[r²SCAN] cubic RuSb12O20 in I23: volume = 15.2 A^3/atom
[r2SCAN+rVV10] wurtzite MgSe: volume = 26.0 A^3/atom